Calculated properties

With MACE-MPA-0 (machine-learned potential), we obtain for VNbO4 (Cmmm) (-4.5% uniaxial strain along [100], other dimensions held) an energy relative to the unstrained cell of 32.72 meV/atom and a uniaxial stress, positive in tension of -21.30 GPa. Calculations on Pb2SnSe2Te (I4mm, #107) (-2.25% uniaxial strain along [100]) with GGA-PBE yield an energy relative to the unstrained cell of 2.519 meV/atom and a uniaxial stress, positive in tension of -1.124 GPa. Calculations on W2S3Se (Cm, #8) (+2% biaxial strain in the (100) plane) with PBE+D3(BJ) yield an energy relative to the unstrained cell of 11.77 meV/atom and a mean in-plane stress, positive in tension of 5.253 GPa. Calculations on MgMn6Sn6 (P6/mmm, #191) (-1.5% biaxial strain in the (0001) plane, other dimensions held) with MACE-MPA-0 (machine-learned potential) yield an energy relative to the unstrained cell of 4.509 meV/atom and a mean in-plane stress, positive in tension of -2.737 GPa. With CHGNet 0.3.0 (machine-learned potential), we obtain for a sheet of NbWS2Se2 (+4.5% biaxial strain in its plane) an energy relative to the unstrained cell of 38.18 meV/atom and a mean in-plane stress, positive in tension of 4.062 N/m. Calculations on Hg4GeS6 (Cc, #9) (-1.5% biaxial strain in the (001) plane) with PET-OMAD-S+D3(BJ) (machine-learned potential) yield an energy relative to the unstrained cell of 2.500 meV/atom and a mean in-plane stress, positive in tension of -1.219 GPa. Calculations on ZrSn3C4 (P-43m, #215) (+0.5% uniaxial strain along [001]) with RPBE (remark: doubtful: it includes the strain energy of another functional's geometry) yield an energy relative to the unstrained cell of -0.719 meV/atom. With GGA-PBE, we obtain for YTaO4 (C2/m, #12) (-2% uniaxial strain along [100]) an energy relative to the unstrained cell of 3.366 meV/atom and a uniaxial stress, positive in tension of -3.331 GPa. Calculations on Ti3VO8 (Cm, #8) (+2% biaxial strain in the (001) plane, other dimensions held) with PET-OMat-S (machine-learned potential) yield an energy relative to the unstrained cell of 10.92 meV/atom and a mean in-plane stress, positive in tension of 6.695 GPa. With Buckingham (force field), we obtain for TiO2 (P3121, #152) (+1.5% uniaxial strain along [0001], other dimensions held) an energy relative to the unstrained cell of 1.409 meV/atom and a uniaxial stress, positive in tension of 1.398 GPa. With SevenNet-0 (machine-learned potential), we obtain for Mg3CdZn4O8 (Pm, #6) (+2.4% biaxial strain in the (001) plane) an energy relative to the unstrained cell of 7.528 meV/atom and a mean in-plane stress, positive in tension of 3.902 GPa. With GGA-PBE, we obtain for Zr3Mo3Bi2 (R32, #155) (-3% biaxial strain in the (0001) plane, other dimensions held) an energy relative to the unstrained cell of 39.17 meV/atom and a mean in-plane stress, positive in tension of -11.20 GPa.